Calculated properties

r2SCAN+rVV10 gives a (010)-oriented surface of potassium thorium fluoride (K5ThF9) [Cmc2_1] a surface formation energy of 0.5 J/m2.